Within HSE06, Fe_Si in 3C-silicon carbide (3C polytype, charge -1, spin 5/2, about Td symmetry, nucleus: Si with 4 C at 1.88 to 1.89 Å, 4.35 Å from the atom with the most spin, mean of 6 alike) is found to have a net spin on the atom (in its Voronoi cell) of 0.000 electrons.
Within PBEsol on HSE06 geometries, the Si_Hf-W_Hf complex in m-hafnium oxide (charge 0, spin 1, about C1 symmetry, nucleus: Hf with 7 O at 2.03 to 2.30 Å, 3.32 Å from the atom with the most spin) is found to have a net spin on the atom (in its Voronoi cell) of 0.007 electrons.
The Ti_Al-H_i complex in 2H-aluminum nitride (charge -2, spin 1, about Cs symmetry, nucleus: Ti with 1 H at 1.76 Å and 4 N at 2.11 to 2.19 Å, part of the defect and with the most spin) was studied in DD-PBE0 on HSE06 geometries, where its net spin on the atom (in its Voronoi cell) equals 1.505 electrons.
Al on Zr's site next to a vacancy of O in HfZrO4 in Pc (polar orthorhombic phase, Hf and Zr in alternate (001) planes, charge 0, spin 1/2, on the O site with 2 Hf and 2 Zr at a mean 2.19 Å, about C1 symmetry, nucleus: Zr with 6 O at 2.04 to 2.24 Å, with the most spin) was studied in PBEsol on HSE06 geometries, where its net spin on the atom (in its Voronoi cell) equals 0.329 electrons.
The Bi_Si-Pt_Si complex in diamond cubic silicon in Fd-3m, no. 227 (charge 0, spin 1/2, about Cs symmetry, nucleus: Si with 4 Si at 2.34 to 2.36 Å, 3.61 Å from the atom with the most spin, mean of 2 alike) was studied in DD-PBE0 on HSE06 geometries (remark: the ground state is unsure), where its net spin on the atom (in its Voronoi cell) equals 0.021 electrons.
N on O's site next to N on O's site in rutile SnO2 in P42/mnm (charge -1, spin 1/2, about Cs symmetry, nucleus: Sn with 5 O at 2.05 to 2.08 Å and 1 N at 2.11 Å, 2.11 Å from the atom with the most spin, mean of 2 alike) was studied in r2SCAN on HSE06 geometries, where its net spin on the atom (in its Voronoi cell) equals -0.006 electrons.
The Al_La-F_O complex in hexagonal lanthanum oxide in P-3m1, no. 164 (charge 0, spin 1/2, on the O site with 6 La at a mean 2.73 Å, about C1 symmetry, nucleus: La with 7 O at 2.41 to 2.97 Å, 3.76 Å from the atom with the most spin) was studied in DD-PBE0 on HSE06 geometries (remark: the cell is far too small for this state), where its net spin on the atom (in its Voronoi cell) equals 0.112 electrons.
Within r2SCAN on HSE06 geometries, Ir_Si in zinc blende Si0.5Ge0.5 (an ordered alloy, charge 0, spin 1/2, about C3v symmetry, nucleus: Ir with 4 Ge at 2.38 to 2.39 Å, part of the defect and with the most spin) is found to have a net spin on the atom (in its Voronoi cell) of 0.285 electrons.
Within HSE06, Ti on Hf's site next to a vacancy of O in HfSiO4 in I41/amd (charge +1, spin 1/2, about Cs symmetry, nucleus: Hf with 8 O at 2.11 to 2.27 Å, 3.62 Å from the atom with the most spin) is found to have a net spin on the atom (in its Voronoi cell) of 0.002 electrons and a net d spin on the atom (in its PAW sphere) of 0.002 electrons.
Within DD-PBE0 on HSE06 geometries, the In_Ge-V_Ge complex in diamond-cubic germanium in Fd-3m, no. 227 (at the measured lattice, charge 0, spin 1/2, about C2h symmetry, nucleus: Ge with 4 Ge at 2.45 to 2.46 Å, 8.22 Å from the atom with the most spin, mean of 2 alike) (remark: probably depends on the cell's size; sensitive to the k-mesh) is found to have a net spin on the atom (in its Voronoi cell) of 0.005 electrons.
Te_O in monoclinic zirconia (charge +1, spin 1/2, on the O site with 3 Zr at a mean 2.09 Å, about C1 symmetry, nucleus: Te with 2 O at 2.40 to 2.64 Å and 4 Zr at 2.60 to 2.96 Å, part of the defect and with the most spin) was studied in HSE06 (remark: this charge is never the stable one), where its net spin on the atom (in its Voronoi cell) equals 0.452 electrons, its net s spin on the atom (in its PAW sphere) equals 0.013 electrons, its net p spin on the atom (in its PAW sphere) equals 0.409 electrons and its net d spin on the atom (in its PAW sphere) equals 0.020 electrons.
Within PBEsol on HSE06 geometries, the Se_As-V_Ga complex in zinc blende gallium arsenide in F-43m, no. 216 (charge -1, spin 1/2, about Cs symmetry, nucleus: As with 4 Ga at 2.45 to 2.47 Å, 4.15 Å from the atom with the most spin, mean of 2 alike) (remark: probably depends on the cell's size) is found to have a net spin on the atom (in its Voronoi cell) of 0.025 electrons.